r2SCAN+rVV10 shifted to the HSE06 gap predicts that C₈H₁₄MgN₄O₈ [P2₁/c, monoclinic] has a n(589 nm) at 43° from c of 1.47, a real part of the refractive index at 589 nm with the electric field 33° off the a axis of 1.76 and a real part of the refractive index for E ∥ b at 589 nm of 1.91.
r²SCAN gives BaEu₂Si₃O₁₀ [P2₁/m, monoclinic] a 5p orbital population per Ba atom (occupied states) of 5.9, a Ba 5p-band center vs. VBM (occupied states) of -10.76 eV, a 5d orbital population per Eu atom (occupied states) of 1.1, a Eu 5d-band center vs. VBM (occupied states) of -3.20 eV, a 4f orbital population per Eu atom (occupied states) of 6.2 and a Eu 4f-band center vs. VBM (occupied states) of -0.91 eV.
r2SCAN+rVV10 gives C30H10Eu4O26 [P-1] a net spin moment of 0.17 Bohr magnetons per atom.
r²SCAN predicts that Hf₄AuC₃ [P6₃/mmc, hexagonal] (remark: metallic, and in good metals electrons carry most of the heat) has a Pugh's ratio B/G of 1.94, a P-wave velocity VP of 4.91 km/s, a transverse speed of sound of 2.71 km/s, a mean sound speed of 3.02 km/s, a Debye characteristic temperature of 370 K and a minimal lattice thermal conductivity (k_min) of 0.97 W/mK.
r²SCAN gives Cs₃Na₂CuF₉ [P3̄m1, trigonal] a DOS at the Fermi level of 0.66 per eV per atom.
r²SCAN predicts that Ba₃In₈Ge₃ [Immm, orthorhombic] has a DOS at the Fermi level of 0.42 per eV per atom.
r²SCAN gives Cs2Hg3F8 [C2/m] an average Bader volume of Cs of 37.2 Å³, an average Bader volume of Hg of 19.5 Å³ and an average Bader volume of F of 16.5 Å³.
r2SCAN shifted to the HSE06 gap predicts that Ba4LaTiNb3O15 [P3m1] has a direct optical absorption onset E_onset at 1 μm⁻¹ of 4.44 eV, a computed blueshift of the absorption onset from the bandgap of 0.27 eV, a direct optical absorption onset E_onset at 10 μm⁻¹ of 4.64 eV, an optical absorption coefficient for vertical transitions at a wavelength of 589 nm of 0.00 per μm and a theoretical maximum power conversion efficiency of a 0.5 μm thick solar cell from direct absorption of 0.0 %.